Calculated properties

We ran DFT-HSE06 on PtAg (Pm$\bar{3}$m) and found that its calculated band gap E$_{g}$ is 0.0 eV. We ran PBEsol0 on Mg$_{2}$Zn$_{2}$SeTe$_{3}$ (P$\bar{4}$m2) and found that its calculated band gap E$_{g}$ is 3.1 eV. We ran LAK on HfNb2NiSi4 (Pm) and found that its calculated band gap E$_{g}$ is 0.0 eV. When ZnSnSCl$_{2}$ (Cmcm) (uniaxial strain ∥ [001]: +0.8%) is calculated with DFT-HSE06, the calculated band gap E$_{g}$ is 3.1 eV.